With GGA-PBE, we obtain for a 2D sheet of Mo<sub>2</sub>SSe<sub>3</sub>Te<sub>4</sub>W<sub>2</sub> (isotropic in-plane strain of +1%) (remark: doubtful) an IP of 5.49 eV.

With r²SCAN, we obtain for Cr<sub>2</sub>Te<sub>3</sub> (dichromium tritelluride) (#163) (remark: doubtful: it includes the strain energy of another functional's geometry) a ΔE<sub>f</sub> of -0.44 eV atom⁻¹.

Calculations on O<sub>5</sub>Rb<sub>2</sub>Zr<sub>2</sub> (#123) with GGA-PBE yield a calculated lowest direct bandgap of 2.011 eV.

With GGA-PBE, we obtain for Li<sub>2</sub>Na<sub>2</sub>OS (#166) a ΔE<sub>f</sub> of -1.11 eV atom⁻¹.

With GGA-PBEsol, we obtain for MoSSe<sub>3</sub>Sn (#156) an electronic density of states near the Fermi level (within about 0.2 eV) of 0.359 states/eV per atom.

Calculations on Mn<sub>2</sub>Te<sub>3</sub> (#167) (under biaxial strain of +1.6% in the (0001) plane) with HSE yield a maximum spin magnetic moment on a single atom of 3.951 μ_B.

With PET-MAD-S 1.6 (machine-learned potential), we obtain for Al<sub>3</sub>AsPSb (#156) an elastic tensor component C<sub>44</sub> of 33.19 GPa, an isotropic Poisson ratio (VRH) of 0.264, a hardness (Vickers, empirical estimate) of 5.427 GPa, a polycrystalline longitudinal sound velocity of 5.629 km/s, a transverse acoustic velocity v<sub>T</sub> in polycrystalline form of 3.189 km/s and a Θ<sub>D</sub> (elastic) of 365.1 K.

Calculations on Cu<sub>2</sub>F<sub>6</sub>Mn (#14) with PBE+U yield a maximum spin magnetic moment on a single atom of 4.550 μ_B.

With LDA, we obtain for Al<sub>6</sub>CoCu<sub>2</sub>Mn<sub>3</sub> (#123) an electronic density of states near the Fermi level (within about 0.4 eV) of 0.539 states/eV per atom, a spin polarization near the Fermi level of -28.98 % and a maximum spin magnetic moment on a single atom of 1.975 μ_B.

With PET-OMAD-S (machine-learned potential), we obtain for GeSiSn (#156) (-1% strain applied along the [11-20] axis) an E<sub>strained</sub> − E<sub>unstrained</sub> of 0.689 meV per atom and a σ (uniaxial, tension positive) of -0.858 GPa.

With GGA-PBE, we obtain for Cd₄SSeTe₂ (Pm, No. 6) (at 1 GPa) a longest Cd–neighbour distance in the first coordination sphere of 2.842 Å and a relative volume variation of -2.294 %.

With GGA-PBEsol, we obtain for Cl<sub>3</sub>K<sub>5</sub>Se (#189) (remark: doubtful: it includes the strain energy of another functional's geometry) a ΔE<sub>f</sub> of -1.47 eV atom⁻¹.

Calculations on GeO<sub>4</sub>V (#65) with GGA-PBE yield an electronic density of states near the Fermi level (within about 0.2 eV) of 0.459 states/eV per atom, a spin polarization near the Fermi level of 94.18 % and a maximum spin magnetic moment on a single atom of 0.973 μ_B.

With GFN1-xTB (tight binding), we obtain for HfN<sub>6</sub>Ti<sub>2</sub>V<sub>3</sub> (#12) (-1% strain applied along the [001] axis) (remark: doubtful: it relaxed to a cell whose proportions differ from the given one's by over 8%) a V/N of 8.5 Å³/atom.

With LDA, we obtain for TiS<sub>2</sub> (titanium disulphide) (#122) (pressurized to 1 GPa) a calculated lowest direct bandgap of 1.613 eV.

Calculations on Si<sub>7</sub>Sn (#6) (constrained to the GeSi<sub>7</sub> lattice) with GGA-PBE yield a Hill shear modulus of 51.67 GPa and a Young's modulus (Voigt–Reuss–Hill average) of 132.3 GPa.

Calculations on Cs2PtC2 (P-3m1) with r²SCAN yield an electron effective mass m* of 0.34 m_e.

Calculations on AlGaO<sub>3</sub> (#155) with MACE-MPA-0+D3(BJ) (machine-learned potential) yield a V/N of 9.2 Å³/atom.

With BLYP, we obtain for GeIrNiSi (#26) (-1% strain applied along the [010] axis) an electronic density of states near the Fermi level (within about 0.2 eV) of 0.336 states/eV per atom.

Calculations on HfZrO<sub>4</sub> (hafnium zirconate) (#115) (under biaxial strain of +1.5% in the (001) plane) with WC yield an E<sub>strained</sub> − E<sub>unstrained</sub> of 8.503 meV per atom and an average of the two in-plane principal stresses (tension taken as positive) of 8.363 GPa.

Calculations on MgHfO<sub>3</sub> (magnesium hafnate) (#64) with GGA-PBEsol yield a ΔE<sub>f</sub> of -3.24 eV atom⁻¹.

With r2SCAN+rVV10, we obtain for MoS<sub>4</sub>W (#51) (pressurized to 3 GPa) an electron effective mass m* of 0.58 m_e.

Calculations on Cd<sub>3</sub>PSb (#156) (pressurized to 2 GPa) with GGA-PBEsol yield a lattice parameter along the a axis of 4.275 Å, a c-axis length of 7.211 Å, a ρ of 7.131 g/cm3 and an avg. NN distance r<sub>NN</sub> of 2.732 Å.

Calculations on PtS<sub>4</sub>Sn (#10) with PBE+D3(BJ) (remark: without LO-TO splitting) yield a top zone-centre optical mode of 332 cm-1.

With AM05, we obtain for Ba<sub>2</sub>O<sub>6</sub>TiZr (#25) (under biaxial strain of -1.5% in the (001) plane) (remark: doubtful) a m<sub>h</sub>* (harmonic average over directions) of 1.317 m_e.

Calculations on RuCoAl2 (P4/mmm) (-1.6% biaxial strain in the (001) plane) with r²SCAN yield a V/N of 12.1 Å³/atom.

With GGA-PBEsol, we obtain for CN<sub>2</sub>NbTa<sub>2</sub> (#187) an electronic density of states near the Fermi level (within about 0.2 eV) of 0.398 states/eV per atom, a ħω_p (directional average) of 3.964 eV, a bare in-plane plasma frequency ω<sub>p</sub>,ab of 4.614 eV, a direction-averaged ρλ of 13.81 10⁻¹⁶ Ω m² and a product of resistivity and electron mean free path in the ab plane of 10.54 10⁻¹⁶ Ω m².

With vdW-DF2, we obtain for La<sub>2</sub>NbO<sub>8</sub>Ta (#3) (constrained to the Lu<sub>2</sub>TaNbO<sub>8</sub> lattice) a calculated lowest direct bandgap of 3.844 eV.

With r²SCAN, we obtain for Mo<sub>2</sub>Si<sub>4</sub>TiZr (#25) a V/N of 15.7 Å³/atom.

With rev-vdW-DF2, we obtain for SSe<sub>2</sub>Sn<sub>4</sub>Te (#6) an average distance from the Sn site to its first coordination shell of 2.796 Å.

Calculations on NiCo2Te4 (Fd-3m) with PET-OMat-S (machine-learned potential) yield a Hill shear modulus of 31.09 GPa, a Young's modulus (Voigt–Reuss–Hill average) of 83.26 GPa, an elastic tensor component C<sub>11</sub> of 135.8 GPa, an elastic tensor component C<sub>12</sub> of 61.22 GPa, an elastic tensor component C<sub>44</sub> of 27.54 GPa and an isotropic Poisson ratio (VRH) of 0.339.

With GGA-PBEsol, we obtain for B<sub>2</sub>InP<sub>3</sub> (#146) (under biaxial strain of +2% in the (11-20) plane) (remark: doubtful: the gap is so narrow that the bands may be inverted) a m<sub>h</sub>* (harmonic average over directions) of 0.355 m_e.